Formula  Symmetry  Method  Energy of mixing from GaAlSb2 and GaInSb2 in the P3m1 structure [meV/atom]
Ga$_2$AlInSb$_4$  Pm  MACE-MPA-0 (machine-learned potential)  -1.017